| formula | symmetry | system | theory | result |
|---|---|---|---|---|
| tetragonal Mn-Co-Ni compound Mn$_4$Co$_5$Ni | P4/mmm | - | r²SCAN | unit-cell parameter a 2.849 Å; lattice parameter c 14.16 Å |
| Sr3Cu4Al2 | C2/m | Y substituting for Sr (15-fold site), 1 in 9 | r²SCAN | unit-cell parameter a 11.12 Å; lattice parameter b 4.334 Å; lattice parameter c 8.497 Å; average distance from the dopant site to its 15 nearest neighbors 3.420 Å; change in cell volume per atom -2.505 % |
| Cu3AsS4 | P-43m | Ge substituting for As, 1 in 4 | r²SCAN | unit-cell parameter a 5.249 Å; average distance from the dopant site to its 4 nearest neighbors 2.266 Å; change in cell volume per atom -0.431 % |
| rhombohedral GaAl$_2$BAs$_4$ | R3m | germanium on the gallium site (Ge$_{Ga}$), 1/4 substitution | r²SCAN | unit-cell parameter a 3.882 Å; lattice parameter c 38.11 Å; average distance from the dopant site to its 4 nearest neighbors 2.450 Å; change in cell volume per atom 0.505 % |